When bismuth incorporated on the aluminum sublattice in ordered Ga0.125Al0.875N (Cm, No. 8) (ordered alloy, Wyckoff position 4b, coordinated by 4 N at an average distance of 1.89 Å) is calculated with hybrid DFT (HSE06), the nearest-neighbor Bi-N distance (charge state -1) is 2.24 Å, the off-center displacement of Bi (charge state -1) is 0.29 Å, the nearest-neighbor Bi-N distance (charge state -2) is 2.28 Å and the off-center displacement of Bi (charge state -2) is 0.39 Å.
When the reaction Zn(C2H5)2(g) + H* → ZnC2H5* + C2H6(g) (exchange with a surface group; the molecule's C atom bonds to the surface group's H atom, and the rest of the molecule stays on the surface) at a surface N atom on H-covered AlN(000-1) (3/4-monolayer H on the top-layer atoms, 1.00 nm² in-plane cell) is calculated with r²SCAN+rVV10 (remark: not checked against measurements), the barrier height ΔE‡ referenced to the adsorbed reactant state is 1.06 eV, the E(TS) − E(separated reactants) is -0.17 eV, the reverse barrier from the adsorbed products is 1.11 eV and the overall kinetic barrier (largest E_later − E_earlier over all pairs of states, counting desorption) is 1.06 eV.
We ran HSE06 on r²SCAN geometries on an O atom (bonded to 2 In and 2 Zn; 3.03 Å from the defect) at an O vacancy (charge +2; the missing O was bonded to 2 In and 2 Zn; nearest metals Zn at 1.8 Å, In at 2.3 Å, In at 2.3 Å, Zn at 2.8 Å and Ga at 3.3 Å) in In-Ga-Zn oxide (amorphous, 1:1:2 metal atomic ratio) (remark: such values missed their lab check; a learned potential made the glass) and found that its ¹⁷O quadrupolar coupling constant C_Q is -2.76 MHz.
When a shorted Hf0.5Zr0.5O2-based FeCAP (Pca21 phase, (111) orientation) with Pt(111) electrodes (6 cation planes thick, ordered alloy, fcc Pt strained to fit the film, abrupt single-domain model, polarization counted from cubic fluorite, with 1 O removed for each outermost cation at its top interface, polarized away from the top interface) is calculated with LDA on r²SCAN+rVV10 geometries (remark: not checked against measurements), the out-of-plane electric field in the film (negative when opposite to the polarization) is 4.5 MV/cm.
When the aqueous cleavage of the Ge-O bond of Ge(SiH3)3-OH (a cluster model of SiGe) by H2O2 (keeping its O-O bond) (3 further explicit waters, etchant at 1 mol/L, direct path with no adduct) is calculated with LC-ωPBE-D3(BJ)/SMD//B3LYP-D4 (remark: this method missed its lab check), the G_rel of the reactant complex (RC) at 25 °C, with the infinitely separated reactants set to zero is 21.1 kJ/mol, the G(TS) − G(separated reactants) at 25 °C for forming Ge-O, breaking Ge-O and transferring 4 H is 101.8 kJ/mol and the Gibbs energy ΔG of the post-reactive complex relative to the reactants at infinite separation (25 °C) is 20.1 kJ/mol.
When SiH2Cl2* → SiH2Cl* + Cl* on Br-precovered, Si-terminated NbSi2(10-12) (6.5 Br/nm²) (surface cell area 1.53 nm²) is calculated with RPBE//rev-vdW-DF2 (remark: the surface itself rearranges; the layer rearranges into a higher form than its reference, and a lower one may exist; only an estimate, as no saddle converged; it binds differently on the clean surface), the ETS(covered) − ETS(clean), both relative to the gas phase is 2.04 eV.
We ran hybrid DFT (HSE06) on a defect pair of zirconium incorporated on the silicon sublattice and fluorine incorporated on the oxygen sublattice in quartz (silicon(IV) oxide) (P3_221, No. 154) (charge 0, spin 1/2, about C1 symmetry, nucleus: F with 1 Si at 1.69 Å and 1 Zr at 2.24 Å, part of the defect, 2.24 Å from the atom with the most spin) (remark: this charge is never the stable one; in a test radical the isotropic part was over 25% off the all-electron value) and found that its ¹⁹F isotropic hfc constant is 527 MHz and its anisotropic ¹⁹F hyperfine constant b (A∥ = a + 2b) is 123 MHz.
We ran hybrid DFT (HSE06) on niobium incorporated on the arsenic sublattice in diarsenic triselenide (C2/m, No. 12) (4i Wyckoff site, 6 Se neighbours, mean distance 2.68 Å) (remark: less sure for a partly filled d or f shell; a charge may not be stable; this method missed its lab check) and found that its E(2+/1+) - E_VBM is 0.61 eV, its E_CBM - E(2+/1+) is 0.41 eV, its E(1+/0) - E_VBM is 0.74 eV, its E_CBM - E(1+/0) is 0.28 eV, its E(0/1-) - E_VBM is 0.79 eV and its E_CBM - E(0/1-) is 0.23 eV.